[r2SCAN with independent particles and HSE06's gap, where absorption reaches 1 per μm] CuNa₅Sb₂ (space group Pmma, no. 51): photon energy at α = 1 × 10⁴ cm⁻¹ = 1.04 eV
[r2SCAN with independent particles and HSE06's gap, where absorption reaches 1 per μm] Tc₂BiLaO₁₀ (space group Pc, no. 7), gap: HSE06, wavelength: 589, thickness: 500: photon energy at α = 1 × 10⁴ cm⁻¹ = 3.29 eV